missing oxygen atom in amorphous In-Ga oxide with an In-to-Ga atomic ratio of 3:1, 180-atom supercell, sample 5, E_F at the CBM, referenced to ½O2; DD-PBE0 (remark: a learned potential made the glass; not checked against measurements; corrected for the glass's own relaxation); formation energy of the most stable site plus percolation barrier for migration, charge +2 3.21 eV
t-phase ZrO2 (P42/nmc) with 9.38% Mg (cation-site basis) and 4.69% compensating O vacancies (O-site basis), no applied stress, one SQS realization with cell contents Zr29Mg3O61; LDA (remark: not checked against measurements); shortest pseudocubic lattice parameter 5.020 angstrom; intermediate-length cell edge in the pseudocubic setting 5.022 angstrom; longest pseudocubic axis 5.060 angstrom